Calculated properties

| Compound | Space group | Case | Method | Remark | Result |
|---|---|---|---|---|---|
| HfZrO4 | Pc | Al on Zr's site next to W on Hf's site, polar orthorhombic phase, Hf and Zr in alternate (001) planes, charge -1, spin 1, about C1 symmetry, nucleus: W with 7 O at 2.02 to 2.27 Å, part of the defect and with the most spin | hybrid DFT (HSE06) | - | net spin on the atom (in its Voronoi cell) 1.524 electrons; net s spin on the atom (in its PAW sphere) 0.071 electrons; net p spin on the atom (in its PAW sphere) 0.005 electrons; net d spin on the atom (in its PAW sphere) 1.456 electrons; net f spin on the atom (in its PAW sphere) 0.001 electrons |
| monoclinic HfO₂ | - | carbon–zirconium defect pair (C_O–Zr_Hf), charge +3, spin 1/2, on the O site with 3 Hf at a mean 2.08 Å, about C1 symmetry, nucleus: Hf with 6 O at 2.03 to 2.28 Å and 1 C at 2.45 Å, 2.45 Å from the atom with the most spin | r2SCAN on HSE06 geometries | - | net spin on the atom (in its Voronoi cell) 0.049 electrons |
| monoclinic Ga₂O₃ | - | hafnium–zinc defect pair (Hf_Ga–Zn_Ga), charge +1, spin 1/2, on the Ga site with 4 O at a mean 1.84 Å and the Ga site with 6 O at a mean 2.00 Å, about C1 symmetry, nucleus: Hf with 6 O at 1.97 to 2.18 Å, part of the defect, 4.7 Å from the atom with the most spin | hybrid DFT (HSE06) | - | net spin on the atom (in its Voronoi cell) 0.000 electrons |
| 2H-AlN | - | hafnium–zirconium defect pair (Hf_Al–Zr_Al), charge +1, spin 1/2, about C1 symmetry, nucleus: Hf with 4 N at 2.03 to 2.08 Å, part of the defect, 3.05 Å from the atom with the most spin | PBEsol on HSE06 geometries | - | net spin on the atom (in its Voronoi cell) 0.243 electrons |
| cubic Y₂O₃ | - | yttrium-site zinc (Zn_Y), charge 0, spin 1/2, on the Y site with 6 O at a mean 2.28 Å, about C1 symmetry, nucleus: Y with 6 O at 2.22 to 2.33 Å, 2.33 Å from the atom with the most spin | r2SCAN on HSE06 geometries | a lower, rearranged state exists | net spin on the atom (in its Voronoi cell) -0.008 electrons |
| 4H-SiC | P63mc | Cl on C's site next to N on C's site, 4H polytype, charge +1, spin 1/2, on the hexagonal site of C and the hexagonal site of C, about C1 symmetry, nucleus: Si with 4 C at 1.88 to 1.90 Å and 1 Si at 2.64 Å, 2.64 Å from the atom with the most spin | DD-PBE0 on HSE06 geometries | - | net spin on the atom (in its Voronoi cell) 0.056 electrons |
| cubic GaP | - | nitrogen–oxygen defect pair (N_P–O_P), charge 0, spin 1/2, about Cs symmetry, nucleus: Ga with 1 N at 2.02 Å and 3 P at 2.38 to 2.40 Å, 3.35 Å from the atom with the most spin | r2SCAN on HSE06 geometries | - | net spin on the atom (in its Voronoi cell) 0.016 electrons |
| tetragonal ZrSiO₄ | I4₁/amd, tetragonal | nitrogen–phosphorus defect pair (N_O–P_Si), charge -1, spin 1/2, about C1 symmetry, nucleus: Zr with 8 O at 2.20 to 2.32 Å, with the most spin | hybrid DFT (HSE06) | this charge is never the stable one | net spin on the atom (in its Voronoi cell) 0.721 electrons; net s spin on the atom (in its PAW sphere) 0.064 electrons; net p spin on the atom (in its PAW sphere) -0.003 electrons; net d spin on the atom (in its PAW sphere) 0.574 electrons; net f spin on the atom (in its PAW sphere) 0.001 electrons |
| alpha-Al₂O₃ | R3̄c, rhombohedral | rhodium interstitial (Rhᵢ), charge 0, spin 1/2, about C1 symmetry, nucleus: Rh with 5 O at 2.03 to 2.41 Å and 1 Al at 2.16 Å, part of the defect and with the most spin | r2SCAN on HSE06 geometries | - | net spin on the atom (in its Voronoi cell) 0.801 electrons |
| hexagonal GaN | - | arsenic–beryllium defect pair (As_N–Be_Ga), charge 0, spin 1/2, about Cs symmetry, nucleus: Ga with 4 N at 1.94 to 1.95 Å, 4.77 Å from the atom with the most spin, mean of 2 alike | PBEsol on HSE06 geometries | - | net spin on the atom (in its Voronoi cell) 0.010 electrons |
| zinc-blende GaAs | F4̄3m, cubic | gallium-site zirconium (Zr_Ga), charge 0, spin 1/2, about D2 symmetry, nucleus: Zr with 4 As at 2.61 Å, part of the defect and with the most spin | r2SCAN on HSE06 geometries | another electronic state than HSE06's | net spin on the atom (in its Voronoi cell) 0.700 electrons |
| diamond (C) | - | magnesium–vacancy pair (Mg_C–V_C), charge -1, spin 3/2, about C2h symmetry, nucleus: C with 3 C at 1.49 to 1.51 Å and 1 Mg at 2.09 Å, with the most spin, mean of 4 alike | r2SCAN on HSE06 geometries | the ground state is unsure | net spin on the atom (in its Voronoi cell) 0.408 electrons |